First-principles data

According to ωB97M-V//ωB97X-D3(BJ), the gas-phase dissociative ionization e⁻ + SiHFBrI → SiHBrI⁺ + F + 2 e⁻ (remark: not checked against measurements) has a 0 K thermochemical limit for the reaction of 13.87 eV. At the B2GP-PLYP-D3(BJ)//ωB97X-D3(BJ) level, the gas-phase dissociative electron attachment e⁻ + SiF3(OAc) → SiF3 + OAc⁻ (remark: not checked against measurements) shows a 0 K thermochemical limit for the reaction of 2.17 eV. At the PBE0-D3(BJ)//ωB97X-D3(BJ) level, the gas-phase dissociative ionization e⁻ + Zr(OMe)4(CO) → Zr(OMe)4⁺ + CO + 2 e⁻ (remark: not checked against measurements) shows a 0 K thermochemical limit for the reaction of 8.93 eV. At the ωB97M-V//ωB97X-D3(BJ) level, the gas-phase dissociative ionization e⁻ + Ru(PhEt)(dmbd) → Ru(PhEt)⁺ + dmbd + 2 e⁻ (PhEt: ethylbenzene, dmbd: 2,3-dimethylbutadiene) (remark: not checked against measurements) shows a 0 K thermochemical limit for the reaction of 9.50 eV.